DFT results

- amorphous oxide of Ga and Zn in the atomic ratio 2:1, Ga atom (bonded to 4 O; 3.85 Å from the defect) at interstitial H (charge +1; as a hydroxyl; nearest metals Zn at 2.3 Å, Ga at 2.4 Å, Zn at 2.8 Å, Ga at 3.0 Å and Ga at 3.1 Å): r²SCAN (remark: not checked against measurements; a learned potential made the glass; without the cell's charged background, about 0.2 eV higher per unit of positive charge; with the core hole its sign may differ) initial-state Ga 1s binding-energy shift (relative to its element's mean in the defect-free film) -0.35 eV, initial-state Ga 1s binding-energy shift (relative to the same atom without the defect) 0.02 eV
- amorphous oxide of Ga and Zn in the atomic ratio 1:1, Ga atom (bonded to 4 O; 3.20 Å from the defect) at an O vacancy holding two H (charge +2; as one H on metal and a hydroxyl; the missing O was bonded to 2 Ga and 1 Zn; nearest metals Zn at 1.7 Å, Ga at 1.8 Å, Ga at 3.0 Å, Ga at 3.1 Å and Ga at 3.6 Å): r²SCAN (remark: not checked against measurements; a learned potential made the glass; includes a lasting rearrangement of the glass; without the cell's charged background, about 0.2 eV higher per unit of positive charge; with the core hole its sign may differ) initial-state Ga 1s binding-energy shift (relative to its element's mean in the defect-free film) -0.27 eV, initial-state Ga 1s binding-energy shift (relative to the same atom without the defect) -0.01 eV
- amorphous oxide of Ga and Zn in the atomic ratio 5:1, Ga atom (with a share of the trapped electrons; neighbours O at 1.84, 1.89 and 1.92 Å; nearest metal Ga at 2.45 Å; 1.56 Å from the defect) at an O vacancy (charge 0; the missing O was bonded to 2 Ga and 1 Zn; nearest metals Ga at 1.6 Å, Ga at 1.6 Å, Zn at 2.3 Å, Ga at 2.9 Å and Ga at 3.2 Å): r²SCAN (remark: not checked against measurements; a learned potential made the glass; with the core hole its sign may differ) initial-state Ga 1s binding-energy shift (relative to its element's mean in the defect-free film) 0.14 eV, initial-state Ga 1s binding-energy shift (relative to the same atom without the defect) 0.09 eV
- amorphous oxide of In and Ga in the atomic ratio 1:5, Ga atom (bonded to 5 O; 3.63 Å from the defect) at interstitial H (charge -1; as a hydroxyl; nearest metals In at 2.5 Å, Ga at 2.6 Å, Ga at 2.6 Å, In at 3.0 Å and Ga at 3.2 Å): r²SCAN (remark: not checked against measurements; a learned potential made the glass; metals trap two of the electrons, and in HSE06 such forms are almost never as stable as charge +1; without the cell's charged background, about 0.2 eV higher per unit of positive charge; with the core hole its sign may differ) initial-state Ga 1s binding-energy shift (relative to its element's mean in the defect-free film) 0.79 eV, initial-state Ga 1s binding-energy shift (relative to the same atom without the defect) 0.02 eV